Calculated properties

S substituting for Ni at the coincidence interface of Pnma NiSi(010) with Ta-terminated WC-type TaN(0001), interfacial solute density of one atom per 1.42 nm², 5:19 surface cells in coincidence at 7.4°, TaN side strained by 3.5% and -3% | PBEsol (remark: the same calculation in r2SCAN missed its lab check; an idealized interface, with no sites tried inside the TaN; the conductor would break within itself first) | Rice-Wang change in the work of separation per solute atom (negative if embrittling) (solute on the NiSi fracture surface): -2.17 eV
aluminum at the coincidence-lattice interface of iridium (111) with the nitrogen-terminated (111) face of TiN, interfacial solute density of one atom per 1.02 nm², 16:13 surface cells in coincidence at 13.9°, TiN side strained by 0.8% and 0.8% | RPBE (remark: the same calculation in r2SCAN missed its lab check; an idealized interface, with no sites tried inside the TiN) | Rice-Wang change in the work of separation per solute atom (negative if embrittling) (solute on the Ir fracture surface): 0.25 eV
C substituting for Si at the coincidence interface of B20 CoSi(001) with N-terminated TiN(111), interfacial solute density of one atom per 1.15 nm², 6:15 surface cells in coincidence at 0°, TiN side strained by 1.5% and -2.4% | RPBE (remark: the same calculation in r2SCAN missed its lab check; an idealized interface, with no sites tried inside the TiN; the host has moments that may be an artifact; the interface was relaxed in a higher electronic state) | Rice-Wang change in the work of separation per solute atom (negative if embrittling) (solute on the TiN fracture surface): 1.41 eV
P on the Cu sublattice at the metastable structure of the Σ5 (310)[001] symmetric tilt boundary in θ-CuAl2, one segregated atom for every 0.91 nm² of boundary | RPBE (remark: not checked against measurements) | Rice-Wang change in the work of separation per solute atom (negative if embrittling) (solute left where the cleavage finds it): -0.40 eV
Al3Sc (L12, Cu3Au structure type), Σ5 (310)[001] symmetric tilt GB, W on Al site, one segregated atom for every 1.06 nm² of boundary | r2SCAN (remark: not checked against measurements) | Rice-Wang change in the work of separation per solute atom (negative if embrittling) (solute at its most stable site on either fracture surface): 0.92 eV | change in the work of separation per area (solute at its most stable site on either fracture surface): 0.14 J/m² | free-surface segregation energy from a substitutional site in bulk Al3Sc (negative if bound) (solute at its most stable site on either fracture surface): -0.58 eV
interstitial N at the (011) twin boundary in MnP-type NiSi, one solute atom per 0.66 nm² | r2SCAN (remark: not checked against measurements) | Rice-Wang change in the work of separation per solute atom (negative if embrittling) (solute left where the cleavage finds it): -1.63 eV | change in the work of separation per area (solute left where the cleavage finds it): -0.39 J/m² | free-surface segregation energy from an interstitial site in bulk NiSi (negative if bound) (solute left where the cleavage finds it): -1.88 eV
S replacing Al at the Σ7 (321) symmetric tilt boundary about [-111] in CsCl-type NiAl, one segregated atom for every 0.92 nm² of boundary | PBEsol (remark: not checked against measurements) | Rice-Wang change in the work of separation per solute atom (negative if embrittling) (solute at its most stable site on either fracture surface): -1.68 eV
Si at the Σ13 (320)[001] symmetric tilt grain boundary in fcc Cu, one solute atom per 0.69 nm² | PBEsol (remark: only its sign in r2SCAN was checked against measurements) | Rice-Wang change in the work of separation per solute atom (negative if embrittling) (solute left where the cleavage finds it): 0.02 eV
H at the coincidence interface of Ru(0001) with N-terminated wurtzite AlN(000-1), one solute atom per 0.76 nm², matched at 4:3 surface cells, rotated by 30°, AlN strained by 0.5% and 0.5% | PBEsol (remark: the same calculation in r2SCAN missed its lab check; an idealized interface, with no sites tried inside the AlN) | Rice-Wang change in the work of separation per solute atom (negative if embrittling) (solute on the Ru fracture surface): -0.93 eV
S at the coincidence interface of Cu(111) with Al-terminated wurtzite AlN(0001), one solute atom per 0.72 nm², matched at 13:9 surface cells, rotated by 13.9°, AlN strained by -2.2% and -2.2% | PBEsol (remark: the same calculation in r2SCAN missed its lab check; an idealized interface, with no sites tried inside the AlN; the conductor would break within itself first) | Rice-Wang change in the work of separation per solute atom (negative if embrittling) (solute on the Cu fracture surface): -0.84 eV
Ti at the (10-12)[1-210] symmetric tilt grain boundary in hcp Ru, one solute atom per 0.69 nm² | PBEsol (remark: only its sign in r2SCAN was checked against measurements) | Rice-Wang change in the work of separation per solute atom (negative if embrittling) (solute left where the cleavage finds it): -0.07 eV
S substituting for Si at the coincidence interface of C54 TiSi2(001) with Ti-terminated TiN(111), one solute atom per 1.38 nm², matched at 7:19 surface cells, rotated by 4.2°, TiN strained by -3.1% and -3.6%, with a the shortest axis and c the longest | r2SCAN (remark: this method missed its lab check; an idealized interface, with no sites tried inside the TiN; may not be fully relaxed; the host has moments that may be an artifact; the interface was relaxed in a higher electronic state; the conductor would break within itself first) | Rice-Wang change in the work of separation per solute atom (negative if embrittling) (solute on the TiSi2 fracture surface): -0.52 eV | change in the work of separation per area (solute on the TiSi2 fracture surface): -0.06 J/m²
H atom at the Σ3 twist boundary on the (110) plane of bcc Mo, one segregated atom for every 0.84 nm² of boundary | RPBE (remark: only its sign in r2SCAN was checked against measurements) | Rice-Wang change in the work of separation per solute atom (negative if embrittling) (solute left where the cleavage finds it): -0.79 eV
S at the coherent Cu(111)–2 ML h-BN interface, interfacial solute density of one atom per 0.66 nm², 1:1 surface cells in coincidence at 0°, BN side strained by 0.7% and 0.7% | RPBE+D4 (remark: the same calculation in r2SCAN missed its lab check; an idealized interface, with no sites tried inside the BN; includes a transfer of charge that parted faces wouldn't have) | Rice-Wang change in the work of separation per solute atom (negative if embrittling) (solute on the BN fracture surface): 3.24 eV
Cu at the Mo(110)/Ru(0001) coincidence interface, interfacial solute density of one atom per 1.05 nm², 15:16 surface cells in coincidence at 24.7°, ruthenium layer strained by 3% and 0.9% | r2SCAN (remark: this method missed its lab check; an idealized interface, with no sites tried inside the Ru) | Rice-Wang change in the work of separation per solute atom (negative if embrittling) (solute on the Mo fracture surface): -0.22 eV | change in the work of separation per area (solute on the Mo fracture surface): -0.03 J/m²
P substituting for Al at the Σ5 (310)[001] symmetric tilt grain boundary in CsCl-type IrAl, one solute atom per 0.85 nm² | RPBE (remark: not checked against measurements) | Rice-Wang change in the work of separation per solute atom (negative if embrittling) (solute at its most stable site on either fracture surface): -1.37 eV
Si on an Al site at the Σ9 (221)[1-10] symmetric tilt grain boundary of CsCl-structured RuAl, one segregated atom for every 0.80 nm² of boundary | RPBE (remark: not checked against measurements) | Rice-Wang change in the work of separation per solute atom (negative if embrittling) (solute left where the cleavage finds it): 0.23 eV
magnesium at the coincidence-lattice interface of rhodium (111) with the titanium-terminated (111) face of TiN, interfacial solute density of one atom per 1.00 nm², 16:13 surface cells in coincidence at 13.9°, TiN side strained by -0.4% and -0.4% | r2SCAN (remark: this method missed its lab check; an idealized interface, with no sites tried inside the TiN; the conductor would break within itself first) | Rice-Wang change in the work of separation per solute atom (negative if embrittling) (solute on the Rh fracture surface): -0.63 eV | change in the work of separation per area (solute on the Rh fracture surface): -0.10 J/m²
interstitial O at the metastable form of the coincidence interface of Si-terminated NiSi2(111) with N-terminated TiN(111), interfacial solute density of one atom per 0.88 nm², 7:12 surface cells in coincidence at 10.9°, TiN side strained by -2.8% and -2.8% | PBEsol (remark: the same calculation in r2SCAN missed its lab check; an idealized interface, with no sites tried inside the TiN; the clean interface may be only metastable; a lower, rearranged form isn't counted; the fracture surfaces are metastable; a lower, rearranged form on a fracture surface isn't counted; the conductor would break within itself first) | Rice-Wang change in the work of separation per solute atom (negative if embrittling) (solute on the NiSi2 fracture surface): -0.38 eV
B substituting for Si at the coincidence interface of Si-terminated CoSi2(111) with Si-terminated 3C-SiC(111), one solute atom per 1.10 nm², matched at 9:13 surface cells, rotated by 13.9°, SiC strained by 1.5% and 1.5% | RPBE (remark: the same calculation in r2SCAN missed its lab check; an idealized interface, with no sites tried inside the SiC; includes a transfer of charge that parted faces wouldn't have) | Rice-Wang change in the work of separation per solute atom (negative if embrittling) (solute on the SiC fracture surface): 0.49 eV
C solute at the Cu(111)∥bcc-Ta(110) CSL interface, interfacial solute density of one atom per 0.78 nm², 14:10 surface cells in coincidence at 10.2°, tantalum layer strained by 3.1% and -2.7% | PBEsol (remark: the same calculation in r2SCAN missed its lab check; an idealized interface, with no sites tried inside the Ta; the conductor would break within itself first) | Rice-Wang change in the work of separation per solute atom (negative if embrittling) (solute on the Ta fracture surface): -0.46 eV
N-doped Rh Σ5 (310)[001] symmetric tilt grain boundary (fcc), one segregated atom for every 0.91 nm² of boundary | RPBE (remark: only its sign in r2SCAN was checked against measurements) | Rice-Wang change in the work of separation per solute atom (negative if embrittling) (solute at its most stable site on either fracture surface): -1.16 eV
C at the Ir(111)/N-terminated wurtzite AlN(000-1) coincidence interface, interfacial solute density of one atom per 0.77 nm², 4:3 surface cells in coincidence at 30°, AlN side strained by 1% and 1% | r2SCAN (remark: this method missed its lab check; an idealized interface, with no sites tried inside the AlN) | Rice-Wang change in the work of separation per solute atom (negative if embrittling) (solute on the Ir fracture surface): -1.85 eV | change in the work of separation per area (solute on the Ir fracture surface): -0.39 J/m²
Ti-for-Co substitution at the Σ11 (113)[1-10] symmetric tilt grain boundary in cubic fluorite-type CoSi2, one segregated atom for every 0.94 nm² of boundary | r2SCAN (remark: not checked against measurements; the host has moments that may be an artifact; the fracture surfaces are metastable) | Rice-Wang change in the work of separation per solute atom (negative if embrittling) (solute left where the cleavage finds it): -0.67 eV | change in the work of separation per area (solute left where the cleavage finds it): -0.11 J/m² | free-surface segregation energy from a substitutional site in bulk CoSi2 (negative if bound) (solute left where the cleavage finds it): -2.00 eV
B at the Mo(110)/N-terminated wurtzite AlN(000-1) coincidence interface, interfacial solute density of one atom per 0.84 nm², 6:5 surface cells in coincidence at 19.5°, AlN side strained by 1.4% and -0.6% | PBEsol (remark: the same calculation in r2SCAN missed its lab check; an idealized interface, with no sites tried inside the AlN; includes a transfer of charge that parted faces wouldn't have) | Rice-Wang change in the work of separation per solute atom (negative if embrittling) (solute on the AlN fracture surface): -4.78 eV
Cl substituting for Ni at the coincidence interface of NiAl(110) with bcc Ta(110), interfacial solute density of one atom per 0.70 nm², 2:3 surface cells in coincidence at 0°, tantalum layer strained by 0.1% and 0.1% | RPBE (remark: the same calculation in r2SCAN missed its lab check; an idealized interface, with no sites tried inside the Ta; the conductor would break within itself first) | Rice-Wang change in the work of separation per solute atom (negative if embrittling) (solute on the Ta fracture surface): -3.85 eV
Cu at the coincidence interface of Ru(0001) with β-Si3N4(0001), one solute atom per 1.58 nm², matched at 25:3 surface cells, rotated by 30°, Si3N4 strained by 2.6% and 2.6% | PBEsol (remark: the same calculation in r2SCAN missed its lab check; an idealized interface, with no sites tried inside the Si3N4; includes a transfer of charge that parted faces wouldn't have) | Rice-Wang change in the work of separation per solute atom (negative if embrittling) (solute on the Si3N4 fracture surface): 0.69 eV
Mg at the Al Σ3 (111)[1-10] symmetric tilt GB (fcc), one segregated atom for every 0.83 nm² of boundary | PBEsol (remark: only its sign in r2SCAN was checked against measurements) | Rice-Wang change in the work of separation per solute atom (negative if embrittling) (solute at its most stable site on either fracture surface): -0.27 eV
oxygen at the [1-10] tilt Σ11 (113) symmetric coincidence-site-lattice grain boundary in FCC Ir, one segregated atom for every 0.86 nm² of boundary | r2SCAN (remark: only its sign was checked against measurements) | Rice-Wang change in the work of separation per solute atom (negative if embrittling) (solute at its most stable site on either fracture surface): -3.75 eV | change in the work of separation per area (solute at its most stable site on either fracture surface): -0.70 J/m²
interfacial Mn in the Mo(110)/Ti-TiN(111) coincidence interface (Ti-terminated TiN), interfacial solute density of one atom per 0.98 nm², 14:13 surface cells in coincidence at 0.8°, TiN side strained by 0.2% and -2.7% | PBEsol (remark: the same calculation in r2SCAN missed its lab check; an idealized interface, with no sites tried inside the TiN) | Rice-Wang change in the work of separation per solute atom (negative if embrittling) (solute on the Mo fracture surface): -0.21 eV
Cl substituting for Mo at the (211) twin boundary in C11b MoSi2, one solute atom per 0.85 nm² | RPBE (remark: not checked against measurements) | Rice-Wang change in the work of separation per solute atom (negative if embrittling) (solute at its most stable site on either fracture surface): -4.80 eV
Cl substituting for Sc at the coincidence interface of Al3Sc(111) with N-terminated WC-type TaN(0001), interfacial solute density of one atom per 0.87 nm², 1:4 surface cells in coincidence at 0°, TaN side strained by -1.6% and -1.6% | PBEsol (remark: the same calculation in r2SCAN missed its lab check; an idealized interface, with no sites tried inside the TaN; the conductor would break within itself first; the fracture surfaces are metastable) | Rice-Wang change in the work of separation per solute atom (negative if embrittling) (solute on the Al3Sc fracture surface): -1.77 eV